DFT results

formula, symmetry, case, method, remark, result
hexagonal Sb₂Te, -, -, rVV10, -, mean density of states in a window of roughly ±0.4 eV centred on EF 0.168 states/eV per atom
tetragonal Al3 Hf1 Ir4, "P4/mmm, No. 123", "neutral vacant Hf site (VHf), 32-atom cell", r2SCAN+SOC, -, mean density of states in a window of roughly ±0.4 eV centred on EF 0.283 states/eV per atom
In2BiSe2S2, Imma, -, DFT-HSE06, -, mean density of states in a window of roughly ±0.4 eV centred on EF 0.216 states/eV per atom
A15 Nb3Ge, Pm-3n, -, LAK, -, mean density of states in a window of roughly ±0.4 eV centred on EF 1.027 states/eV per atom
hexagonal Hf5 Si3, "P6₃/mcm, No. 193", "Zr atom occupying a Hf lattice site (ZrHf) (15-fold site), 5% Zr", DFT-r2SCAN, -, mean density of states in a window of roughly ±0.4 eV centred on EF 0.450 states/eV per atom
Ti3TaAl8, Amm2, "neutral Ti vacancy (site 2 of 3), 36-atom cell", SCAN+rVV10, -, mean density of states in a window of roughly ±0.4 eV centred on EF 0.436 states/eV per atom
La6AuGa, C2/m, "In substituting for Ga, 1 in 4", MS1, "doubtful: the cells may differ in a second way, such as a distortion that only some of them made, so their differences needn't come from the stated change", mean density of states in a window of roughly ±0.4 eV centred on EF 1.188 states/eV per atom
orthorhombic Ag1 La2 Si3, "Fmmm, No. 69", -, DFT-PBEsol, -, mean density of states in a window of roughly ±0.4 eV centred on EF 0.414 states/eV per atom
tetragonal Co2 Hf1 Si2, "I4/mmm, No. 139", "Na atom occupying a Hf lattice site (NaHf), 1 in 5", DFT-PBEsol, -, mean density of states in a window of roughly ±0.4 eV centred on EF 0.514 states/eV per atom
Cu3Au-type MnPt₃, -, "Ta atom occupying a Mn lattice site (TaMn), 1 in 8", DFT-r2SCAN, doubtful, mean density of states in a window of roughly ±0.4 eV centred on EF 0.667 states/eV per atom
tetragonal Ag2 Mg1 Sn1, "P4/mmm, No. 123", "In atom occupying a Sn lattice site (InSn), 1 in 8", r2SCAN+SOC, -, mean density of states in a window of roughly ±0.4 eV centred on EF 0.275 states/eV per atom
Sr2Cu3O5, Cmmm, -, SCAN+rVV10, -, mean density of states in a window of roughly ±0.4 eV centred on EF 0.256 states/eV per atom
orthorhombic Si8 Ti7 V1, "Pmmm, No. 47", "Hf atom occupying a Ti lattice site (Hf_Ti) (site 5 of 5), 14.3% Hf", r2SCAN+SOC, -, mean density of states in a window of roughly ±0.4 eV centred on EF 0.559 states/eV per atom
rhombohedral Hf1 S6 V1 Zr1, "R3, No. 146", "neutral vacant Zr site (Va_Zr), 36-atom cell", r2SCAN+D3(BJ), -, mean density of states in a window of roughly ±0.4 eV centred on EF 0.159 states/eV per atom; total spin moment per cell 0.000 μ_B; largest atomic spin magnetic moment 0.000 μ_B
cubic Ir1 Rh6 Sc1, "Fm3̄m, No. 225", -, r2SCAN+SOC, -, mean density of states in a window of roughly ±0.4 eV centred on EF 0.872 states/eV per atom
CrB-type niobium monoboride, -, "S atom occupying a B lattice site (SB), 1 in 14", DFT-r2SCAN, -, mean density of states in a window of roughly ±0.4 eV centred on EF 0.305 states/eV per atom
hexagonal Mo1 Nb2 S8 V1, "P6̄m2, No. 187", -, HSE06+D3(BJ), -, mean density of states in a window of roughly ±0.4 eV centred on EF 0.161 states/eV per atom; spin polarization near EF -49.50 %; modulus of rigidity (Hill average) 39.62 GPa; polycrystalline Young's modulus (Hill) 98.57 GPa; elastic stiffness coefficient c11 203.8 GPa; elastic stiffness coefficient c12 64.18 GPa
tetragonal Ru4 Sc3 V1, "P4/mmm, No. 123", -, r2SCAN+SOC, -, mean density of states in a window of roughly ±0.4 eV centred on EF 0.545 states/eV per atom
MoPAs, C2/m, -, DFT-HSE06, -, mean density of states in a window of roughly ±0.4 eV centred on EF 0.180 states/eV per atom
tetragonal Eu1 Fe2 Si2, "I4/mmm, No. 139", -, DFT-PBEsol, doubtful, mean density of states in a window of roughly ±0.4 eV centred on EF 1.875 states/eV per atom; spin polarization near EF 68.12 %; largest atomic spin magnetic moment 6.593 μ_B
monoclinic Ge5 Ni5 Pt3 Si3, "Cm, No. 8", -, DFT-PBEsol, -, mean density of states in a window of roughly ±0.4 eV centred on EF 0.318 states/eV per atom
hexagonal C2 Nb1 Sc1, "P6₃/mmc, No. 194", -, r2SCAN+SOC, -, mean density of states in a window of roughly ±0.4 eV centred on EF 0.248 states/eV per atom
tetragonal Ni1 Pd2 Sc1, "P4/mmm, No. 123", "neutral vacant Sc site (VSc), 32-atom cell", DFT-r2SCAN, -, mean density of states in a window of roughly ±0.4 eV centred on EF 0.725 states/eV per atom; spin polarization near EF -50.59 %; total spin moment per cell 4.826 μ_B; largest atomic spin magnetic moment 0.649 μ_B
rhombohedral Pt4 Zr3, "R3̄, No. 148", "Al atom occupying a Pt lattice site (AlPt) (site 1 of 3), 1 in 16", AM05, -, mean density of states in a window of roughly ±0.4 eV centred on EF 0.647 states/eV per atom
tetragonal Bi6 Ca1 Sr1, "P4/mmm, No. 123", "neutral vacant Ca site (VCa), 32-atom cell", DFT-PBEsol, doubtful, mean density of states in a window of roughly ±0.4 eV centred on EF 0.517 states/eV per atom
Mg3Y3CuZnAl, P-6, "La substituting for Y, 1 in 9", vdW-DF3-opt2, -, mean density of states in a window of roughly ±0.4 eV centred on EF 0.797 states/eV per atom
tetragonal Sn2 Ta1, "I4/mcm, No. 140", -, DFT-r2SCAN, -, mean density of states in a window of roughly ±0.4 eV centred on EF 0.528 states/eV per atom
gamma-Ti3O5, C2/c, "W substituting for Ti (site 1 of 2), 16.7% W", DFT-HSE06, "doubtful: a missing or small moment may come from starting with too little spin, or none", mean density of states in a window of roughly ±0.4 eV centred on EF 0.085 states/eV per atom
BaSrTiRuO6, F-43m, -, DFT-PBEsol, doubtful: two programs disagree under PBEsol, mean density of states in a window of roughly ±0.4 eV centred on EF 0.308 states/eV per atom; mixing enthalpy with respect to Fm3̄m Sr₂TiRuO₆ and Fm3̄m Ba₂TiRuO₆ 5.333 meV/atom
monoclinic Cr1 Mn4 O8, "C2/m, No. 12", -, DFT-HSE06, not the ground state, mean density of states in a window of roughly ±0.4 eV centred on EF 0.007 states/eV per atom; largest atomic spin magnetic moment 4.359 μ_B
trigonal Ca1 Te3 Y2, "P3̄m1, No. 164", "neutral vacant Te site (VTe) (next to 6 Y), 24-atom cell", DFT-r2SCAN, -, mean density of states in a window of roughly ±0.4 eV centred on EF 0.493 states/eV per atom
Nb5Pd4As4, I4/m, -, DFT-HSE06, -, mean density of states in a window of roughly ±0.4 eV centred on EF 0.340 states/eV per atom